Calculated properties

low-density a-InGaZnO4 (ρ = 5.24 g/cm³), O atom (bonded to 1 In, 1 Ga and 1 Zn at 1.84 to 2.08 Å) (the higher in coupling of 2 such), defect-free quenched configuration #5 by LAK on r²SCAN geometries (remark: such values missed their lab check; a learned potential made the glass) -> ¹⁷O quadrupolar coupling constant C_Q 4.06 MHz